Computed values

At the vdW-DF2 level, a (100)-oriented surface of ordered Ta0.875Nb0.125 (I4/mmm) (11.6 Å thick film) shows a work function φ of 4.93 eV.

According to rVV10, a freestanding sheet of MnSeF (P3m1) (2-layer) has a calculated band gap of 0.00 eV.

According to PBEsol, the point defect V_La^{0} (3-fold site) in La5Si2Te (Fmmm) (supercell size: 32 atoms) has an average outward displacement of the defect's nearest neighbors of 0.269 Å and a maximum displacement of a host atom from its unrelaxed position of 0.490 Å.

At the PBEsol+D3(BJ) level, CuAl2AsSe2 (I-4m2) shows a harmonic mean of the directional hole effective masses of 0.348 m₀.

According to r²SCAN, the point defect Al_As^{0} (site 3 of 5) in ordered In0.4Al0.6As (Cm) (supercell size: 30 atoms) has an average outward displacement of the defect's nearest neighbors of 0.073 Å and a maximum displacement of a host atom from its unrelaxed position of 0.157 Å.

According to r²SCAN, the point defect Co_Ru (site 4 of 5) in Ru4Ir (P-6m2) (with 4.17% cobalt) has an electronic density of states near the Fermi level (within about 0.4 eV) of 0.836 states/eV per atom.

At the LDA level, a (110)-oriented surface of Ge5Te6 (C2/m) (17.5 Å thick film) (remark: doubtful: it includes the strain energy of another functional's geometry) shows a surface energy of 0.41 J/m^2.

At the HISS level, a (100)-oriented surface of Ti5WZn2 (I4/mmm) (9.0 Å thick film) shows a work function φ of 4.39 eV.

At the PBEsol level, the point defect V_P^{0} (4-fold site) in Ca2ScRh7P3 (I-4m2) (supercell size: 26 atoms) shows an electronic density of states near the Fermi level (within about 0.4 eV) of 0.699 states/eV per atom.

According to r2SCAN+SOC, a (101)-oriented surface of ordered Ba0.5Ca0.5 (P4/nmm) (8.3 Å thick film) (remark: doubtful: it includes the strain energy of another functional's geometry) has a surface energy of 0.44 J/m^2.

According to PBEsol, Cu3Nb2O8 (P-1) (remark: not the ground state) has a volume of 11.4 A^3/atom.

At the r²SCAN level, a neutral Te interstitial in CdHg4Te5 (I-4) (30-atom cell) shows a maximum displacement of a host atom from its unrelaxed position of 1.388 Å.

According to LDA, a (101)-oriented surface of K2RuCl4Br2 (I4/mmm) (11.4 Å thick film) has an electronic density of states near the Fermi level (within about 0.2 eV) of 0.679 states/eV per atom, a spin polarization around the Fermi energy of -99.37 % and a maximum local spin moment of 1.404 μ_B.

According to MS-PBEl, the point defect V_Br^{0} in a sheet of AgBrCl (36-atom supercell, referenced to the pure elements) (remark: doubtful: it includes the strain energy of another functional's geometry) has a formation energy E_f of 0.36 eV.

According to PBEsol, the point defect O_i^{0} in Ti2FeIr (Fm-3m) (supercell size: 32 atoms) has an electronic density of states near the Fermi level (within about 0.4 eV) of 0.682 states/eV per atom, a spin polarization around the Fermi energy of 30.89 %, a total magnetic moment per cell of 4.832 μ_B and a maximum local spin moment of 1.101 μ_B.

According to r²SCAN, the point defect V_Se^{0} (site 2 of 2) in ScSe (P63/mmc) (supercell size: 32 atoms) has an electronic density of states near the Fermi level (within about 0.4 eV) of 0.516 states/eV per atom.

According to DD-RSH-CAM, the point defect V_O^{0} (site 1 of 3) in ordered Hf0.75Zr0.25O2 (C2/m) (supercell size: 36 atoms) has a calculated maximum gap around the Fermi energy of 3.605 eV and a calculated E_LUMO − E_HOMO of 2.789 eV.

At the r2SCAN+SOC level, a (100)-oriented surface of SrPd2InSi (P4/nmm) (4.3 Å thick film) (remark: doubtful) shows a work function φ of 3.33 eV.

At the r2SCAN+rVV10 level, a neutral O vacancy in BaMnWO6 (P312) (27-atom cell, from the pure elements) shows a formation energy E_f of 3.21 eV.

At the PBEsol level, AgAuAl2O4 (P-6m2) shows a me* of 0.54 m₀.

At the OFR2 level, the point defect In_Nb^{0} (site 2 of 2) in Nb4NiInC2 (P-6m2) (32-atom supercell, referenced to the pure elements) (remark: doubtful: it includes the strain energy of another functional's geometry) shows a formation energy E_f of 2.12 eV.

At the r²SCAN level, the point defect Na_Cu in stannite-type Cu2ZnSnS4 (site fraction 1/8) shows a lattice parameter along the a axis of 5.432 Å, a lattice constant c of 11.03 Å, an average of the 4 shortest interatomic distances from the doping site of 2.567 Å and a ΔV_atom/V_atom of 2.622 %.

According to PBEsol, a (111)-oriented surface of Co3Ni (Pm-3m) (6.0 Å thick film) has a magnetization M of 1.48 μB/atom.

According to PET-OMat-S+D3(BJ) (machine-learned potential), HfTiNiSi2 (I-4m2) has an E_f of -0.63 eV atom⁻¹.